Computed values

amorphous In-Ga-Zn oxide (In:Ga:Zn = 1:3:2), O atom (neighbours Ga at 1.85 Å (which has 4 O), Ga at 1.87 Å (4 O), Zn at 2.14 Å (3 O), Zn at 2.31 Å (4 O); 2.53 Å from the defect) at an O vacancy (charge 0; the missing O was bonded to 1 Ga and 3 Zn; nearest metals Zn at 1.4 Å, Ga at 1.6 Å, Zn at 2.0 Å, Zn at 2.0 Å and Ga at 3.1 Å) | r²SCAN ΔSCF (remark: not checked against measurements; a learned potential made the glass) | ΔBE(O 1s) relative to the O mean in the defect-free film: 0.50 eV
amorphous InGaZnO4, O atom (bonded to 1 In, 1 Ga and 2 Zn at 1.90 to 2.17 Å) (the lower in coupling of 2 such), defect-free, quenched sample 5 | r2SCAN (remark: such values missed their lab check; a learned potential made the glass) | nuclear quadrupole coupling constant C_Q of ¹⁷O: -2.93 MHz | ηQ: 0.56
gaseous TiCl3(NEt2), name: trichloro(diethylamido)titanium | ωB97M-V without VV10//ωB97X-D3(BJ) (remark: not checked against measurements) | mean static electronic polarisability: 20.7 Å^3
t-Hf0.5Zr0.5O2:La (P42/nmc) with 12.5% La on the cation sublattice and 3.12% charge-compensating V_O on the O sublattice, in-plane lattice fixed to the polar phase's (001) plane at -2% biaxial strain, most stable orientation of this phase, one Hf14Zr14La4O62 special quasirandom structure | r²SCAN+rVV10 (remark: the tetragonal cell is distorted, and is tetragonal only on average) | effective number of nearest neighbors of La: 7.6 | average length of bonds to La: 2.431 Å | effective number of nearest neighbors of Hf: 6.6 | average length of bonds to Hf: 2.126 Å | effective number of nearest neighbors of Zr: 6.6 | average length of bonds to Zr: 2.138 Å
hydrogen-passivated Si(100)-2×1 surface with a single H on every dimer atom, Cl atom (bonded to Ta; Cl-Ta 2.32 Å; one of 4 alike) of intact adsorbed TaCl5, coverage = 0.85/nm2 | HSE06 ΔSCF on r²SCAN+rVV10 geometries (remark: not checked against measurements) | Cl 2p3/2 core-level shift relative to Cl bonded to Ta in gas-phase TaCl5 (heavy-atom neighbor at 2.27 Å): -2.43 eV
α-quartz SiO2(0001) with 9.7 geminal silanols per nm², after adsorbing 4.2 HF per nm², 1.44 nm² cell | r²SCAN+rVV10 (remark: a rebuilt layer, which a real surface needn't reach) | initial mean Bader charge of surface Si later bonded to 1 added F: 3.35 e | Q_Bader (mean, after modification) of surface Si bonded to 1 added F: 3.36 e | dbb(Si–O), mean over intact back bonds, before modification, surface Si bonded to 1 added F: 1.620 Å | average length of the unbroken Si–O back bonds after surface modification, for surface Si atoms with 1 added F attached: 1.610 Å
a single Co adatom on Mo(110) with In in a quarter of its top layer | r²SCAN+rVV10 (remark: not checked against measurements; the added element's arrangement is assumed) | surface migration energy by the hopping mechanism, easiest direction: 0.950 eV
bare Au(111), ordered monolayer of the thiol C2H6S (R-SH → RS* + ½ H2, R = ethyl), 5.49 molecules per nm², 2 per cell | BEEF-vdW on rev-vdW-DF2 geometries (remark: this kind of calculation missed its lab check; without the metal adatoms that real thiolates bind; such changes were mostly too negative; without the herringbone reconstruction) | Φ_coated − Φ_uncoated: -1.27 eV
dissociation of gaseous Al(CF3) into Al and CF3 | r²SCAN-D4//ωB97X-D3(BJ) (remark: not checked against measurements) | bond dissociation energy (BDE) at 0 K: 2.77 eV
bare rutile SnO2(110), etch step Cl2(g) → Cl (on 1 O) + Cl (on 1 Sn) (Cl2 breaking its Cl-Cl bond), 1.29 nm² cell | r²SCAN+rVV10 (remark: not checked against measurements; sensitive to the slab's thickness) | energy change on adsorption of the intact reactant (negative if bound): -0.88 eV | reaction energy from separated reactants to product: -1.45 eV
extra H atom at an interstitial site near the amorphous HfO2/amorphous InGaZnO4 interface, distance to interface 1 = 1.9 Å, in a-InGaZnO4, CN(O) = 1 at q = +1, CN(O) = 1 at q = -1 | HSE06 (remark: one site in one model; the H stays a proton, with its electrons on the stack's own atoms; a charge may be bound only by the small cell; this method missed its lab check) | isotropic 115In hyperfine parameter at the most spin-polarized atom in charge state 0: 3866.8 MHz
hexagonal gallium nitride, antimony incorporated on the gallium sublattice, total magnetic moment 0 μB for q = +2 and 1 μB for q = +1 | HSE06 | E(2+/1+) - E_VBM: 2.62 eV | E_CBM - E(2+/1+): 0.59 eV
alpha-alumina in R-3c, tellurium incorporated on the oxygen sublattice, in the q = 0 charge state | r2SCAN (remark: such values missed their lab check, which had only other elements) | initial-state Al 2p BE shift vs. the perfect crystal (avg. of 2 atoms, 2.3 Å from defect center): -0.21 eV | initial-state Al 2p BE shift vs. the perfect crystal (avg. of 2 atoms, 2.4 Å from defect center): -0.23 eV | initial-state Al 2p BE shift vs. the perfect crystal (avg. of 2 atoms, 4.5 Å from defect center): -0.26 eV
gas-phase ion-pair formation e⁻ + Si(NMe2)2(OEt) → Si(NMe2)(OEt)⁺ + NMe2⁻ + e⁻ | B2GP-PLYP-D3(BJ)//ωB97X-D3(BJ) (remark: not checked against measurements) | thermodynamic energy threshold E_thr at 0 K: 9.26 eV
gas-phase GaCl(AsH3) fragmenting into Ga(AsH3) and atomic chlorine | r²SCAN-D4//ωB97X-D3(BJ) (remark: not checked against measurements) | bond dissociation energy (BDE) at 0 K: 4.65 eV
phosphosilicate glass (PSG) with P:Si = 1:8 (Si32P4O74 model), reaction P-O + HCl → P-Cl + H-O of one molecule with one P-O bond, one 1.58 Å bond screened for low product energy, nearest neighbours 4 O for the attacked P and 1 P plus 1 Si for the leaving O, whose bond angle is 143° | r²SCAN on r²SCAN+rVV10 geometries (remark: the same calculation in r2SCAN+rVV10 missed its lab check on reaction energies; the glass is a bond-switching model) | E(product) − E(empty glass) − E(free molecule): 0.04 eV
gas-phase reaction e + HfH2F → HfH2 + F⁺ + 2e | CCSD(T)//ωB97X-D3(BJ) (remark: not checked against measurements; a structure keeps a stray imaginary mode) | thermodynamic energy threshold E_thr at 0 K: 24.38 eV
amorphous HfO2 with 6.7×10¹⁴ OH/cm², reaction O-H* + HfCp2Cl2 → O-Hf(C5H5)Cl2* + CpH (HfCp2Cl2 = dichlorobis(cyclopentadienyl)hafnium) at a full inhibitor layer of (dimethylamino)trimethylsilane (bound by SiMe3(NMe2) + H* → SiC3H9* + C2H7N; 2.5 per nm²), less one molecule per cell,, lateral cell area 1.19 nm², under 10 Pa of gas | transition-state theory on optB88-vdW//r²SCAN+rVV10 (remark: not checked against measurements; from a constrained structure, not a true saddle; one patch of a glass that a learned potential made; other bonds change too; with estimated vibrations) | log10(r_net / s⁻¹) per site at 150 °C, competing reactions neglected: -17.5 | log10(r_net / s⁻¹) per site at 250 °C, competing reactions neglected: -13.9 | log10(r_net / s⁻¹) per site at 350 °C, competing reactions neglected: -12.0
anatase TiO2(001) with 4.7 terminal OH nm⁻², after F substitution of 4.7 OH nm⁻², 1.28 nm² surface cell | HSE06//r²SCAN+rVV10 | E_HOMO of the slab (vs. vacuum level): -9.76 eV | E_CBM − E_vac of the slab: -5.78 eV
gold grain-boundary diffusion along the CSL Σ5 (210)[001] symmetric tilt boundary in face-centred cubic copper | r2SCAN (remark: this method missed its lab check) | total activation energy for diffusion along [001]: 1.30 eV | total activation energy for diffusion along [1-20]: 1.30 eV | change in diffusion activation energy from bulk to boundary (direction of lowest activation energy): -0.50 eV | minimum Qgb plus segregation energy, relative to lattice diffusion: -1.11 eV
reaction acac* + HI* → Hacac* + I* on Ru(0001), Hacac: acetylacetone (enol), acac: acetylacetonate | RPBE//rev-vdW-DF2 (remark: a lower minimum lies just before the saddle) | ΔE‡ from the separately adsorbed reactants: 0.11 eV
zinc-blende SiGe in F-43m, B on Ge's site next to a vacancy of Si, an ordered alloy, net spin 1 μB at charge 0 and 2 μB at charge -1 | DD-r²SCAN (remark: the spin is unsure) | configuration-coordinate difference ΔQ between the q = 0 and q = -1 equilibrium geometries: 3.04 amu^½ Å | largest atomic displacement between the 0 and -1 charge states: 0.19 Å
Ca3Al2Ge2 in Immm, structure optimized with r2SCAN, axes chosen so that c > b > a | LAK + Boltzmann transport with a constant mean free path (remark: the same calculation in r2SCAN missed its lab check; a component's sign depends on the scattering that is assumed; so anisotropic that a polycrystal's value can lie far from the mean) | low-field Hall coefficient R0 for H ∥ a at T = 295 K: 3.01 ×10⁻¹⁰ m³/C | ordinary RH (B ∥ b, B → 0, 295 K): -0.056 ×10⁻¹⁰ m³/C | ordinary Hall resistivity per unit field ρH/B at 295 K for weak B along c (negative for electron-like conduction): 4.12 ×10⁻¹⁰ m³/C | low-field ordinary Hall constant at 295 K, averaged over field directions (positive if hole-like): 2.36 ×10⁻¹⁰ m³/C
SiHI2* → SiHI* + I* on the Si-terminated TaSi2(10-12) surface | harmonic transition-state theory on r²SCAN+rVV10//rev-vdW-DF2 (remark: the same calculation in rev-vdW-DF2 missed its lab check on barriers; no saddle, as the path falls straight to the products) | log10(kf/s⁻¹) at 200 °C: 11.3 | log10(kf/s⁻¹) at 300 °C: 11.4 | log10(kf/s⁻¹) at 400 °C: 11.5
O–Rh pair (neutral atoms, isolated), lowest potential curve found, separated-atom asymptote set to zero | scalar-relativistic Hartree-Fock (remark: not checked against measurements) | interaction energy at a separation of 0.45 Å: 980.7 eV | interaction energy at a separation of 0.5 Å: 725.6 eV | interaction energy at a separation of 0.6 Å: 391.8 eV | interaction energy at a separation of 0.7 Å: 212.4 eV | interaction energy at a separation of 0.8 Å: 118.6 eV | interaction energy at a separation of 0.9 Å: 68.41 eV
amorphous SiOCN with 11 at.% H (Si40O40N18C10H14 model), reaction Si-C + HF → Si-F + H-C of one molecule with one Si-C bond, lowest-lying among such bonds considered | PBE0-D3(BJ) on r²SCAN+rVV10 geometries (remark: barely checked against measurements; the glass is a bond-switching model; probably about 0.2 eV too low, to judge by coupled cluster on molecules) | ΔE‡ (relative to the separated gas molecule and glass): 0.63 eV
As dangling bond, one As, one Ga and one In backbond, near the Al2O3/In0.5Ga0.5As(001) interface with As-terminated In0.5Ga0.5As, 1.4 Å into the In0.5Ga0.5As from interface 2, the lower As-terminated (001) face of In0.5Ga0.5As against Al2O3, total charge 0, reaction: As-H → bare As + H in a nearby bond | r2SCAN (remark: one path at one site in one model; the bonds that change differ from those named; the reactants have a lower arrangement; only H's modes are counted; not checked against measurements) | ΔE_ZPE‡ (forward, H): -0.074 eV | zero-point energy of the transition state minus that of the reactant state, with deuterium: -0.052 eV | ΔZPE‡_rev (H): -0.076 eV | zero-point energy correction to the reverse barrier for deuterium: -0.054 eV | zero-point energy correction to the reaction energy, with hydrogen: 0.002 eV | difference in zero-point energy between products and reactants, with deuterium: 0.001 eV
wurtzite Al0.67Sc0.33N with 8.33% Y on the cation sublattice, (0001)-oriented film at -3% biaxial strain, single Al28Sc16Y4N48 special quasirandom structure | r²SCAN+rVV10 | effective number of nearest neighbors of Al: 4.0 | average length of bonds to Al: 1.895 Å | effective number of nearest neighbors of Sc: 4.0 | average length of bonds to Sc: 2.064 Å | effective number of nearest neighbors of Y: 4.0 | average length of bonds to Y: 2.191 Å
gas-phase reaction RuHF4 → RuF3 + HF | transition-state theory on r²SCAN-D4//PBE0-D3(BJ) (remark: not checked against measurements; a lower saddle may have been missed) | base-10 logarithm of the high-pressure limiting rate constant (in s⁻¹) at 200 °C: 5.4 | base-10 logarithm of the high-pressure limiting rate constant (in s⁻¹) at 300 °C: 6.9 | base-10 logarithm of the high-pressure limiting rate constant (in s⁻¹) at 400 °C: 8.0
gas-phase dissociation Mo(NtBu)2(NMe2)2⁻ → Mo(NtBu)(NMe2)2 + NtBu⁻ | ωB97M-V//ωB97X-D3(BJ) (remark: not checked against measurements; a ground state's spin is unsure) | E_diss at 0 K: 4.94 eV
one H2S molecule on free-standing graphene with a single-ring six-atom vacancy cluster edged by 6 C-H groups (one H per rim carbon) | HSE06-D3(BJ) on r²SCAN+rVV10 geometries (remark: r2SCAN+rVV10 missed its lab check on the few such cases measured; partly strain, at r2SCAN+rVV10's lattice constant) | permeation transition-state energy relative to the gas phase: 2.95 eV | energy difference between the permeation transition state and the physisorbed state: 3.28 eV
the reaction AlCl2F* → AlClF* + Cl* on Al-terminated Al3Ta(110) | rev-vdW-DF2 | dTS(Al-Cl), breaking bond: 5.10 Å | transition-state imaginary-mode wavenumber with immobile slab atoms, sign dropped: 23 cm-1 | Q_ads^TS (Bader, net): -1.25 e | ΔE_ZPE‡ for the forward reaction: -0.01 eV